[BLYP] Mo2Rh3Ag3 [Amm2] (remark: doubtful: it includes the strain energy of another functional's geometry): energy of formation = 0.32 eV per atom
[PET-OMat-S (machine-learned potential)] CoPtSi2 [Pmc21]: shear modulus (Hill average) = 82.81 GPa, Young's modulus (Hill average) = 215.8 GPa, Poisson's ratio (Hill average) = 0.303, longitudinal speed of sound in a polycrystal = 5.533 km/s, transverse speed of sound in a polycrystal = 2.942 km/s, elastic Debye temperature = 411.4 K